Compound	Symmetry	Method	Remark	Excess enthalpy over a mechanical mixture of Imm2 Hf₂MoC₂N and Imm2 Ti₂MoC₂N [meV/atom]
monoclinic HfTi₃Mo₂C₄N₂	C2, #5	r2SCAN	doubtful: the cell and its end members may not have kept one structure	6.860